Computed values

amorphous arsenic-antimony-tellurium (32 at.% As, 31 at.% Sb and 37 at.% Te)
functional: r2SCAN+rVV10
remark: a learned potential made the glass; this method failed its lab check; its conductivities tend to be low
kAF (T = 600 K): 0.152 W/m-K

a-Zn30.1Ga6.4W5.9O57.5
functional: r2SCAN+rVV10
remark: a learned potential made the glass; this method failed its lab check; its conductivities tend to be low
kAF (T = 600 K): 0.760 W/m-K

a-GeO2
functional: r2SCAN+rVV10
remark: a learned potential made the glass; this method failed its lab check; its conductivities tend to be low
kAF (T = 600 K): 0.634 W/m-K

a-SiCN:H (65 at.% Si, 6 at.% C, 7 at.% N and 22 at.% H, ρ = 2.010 g/cm³)
functional: r2SCAN+rVV10
remark: a learned potential made the glass; the alloy has partly unmixed; this method failed its lab check; its conductivities tend to be low
kAF (T = 100 K): 0.318 W/m-K
kAF (T = 150 K): 0.415 W/m-K
kAF (T = 200 K): 0.472 W/m-K
kAF (T = 250 K): 0.506 W/m-K
kAF (T = 400 K): 0.552 W/m-K
kAF (T = 500 K): 0.565 W/m-K